DFT results

Compound & Space group & Theory & Cell volume per atom [Å3/atom] \\
\hline
ordered Zr$_{0.5}$Hf$_{0.5}$O$_{2}$ & #88 & DFT (PBEsol) & 11 \\